DFT results

| formula | functional | remark | segregation energy from its most stable site in bulk Cu (negative if bound) [eV] |
|---|---|---|---|
| grain boundary diffusion of Cl along the Σ5 (210)[001] symmetric tilt grain boundary in fcc Cu | DFT-PBEsol | the same calculation in r2SCAN missed its lab check | -1.15 |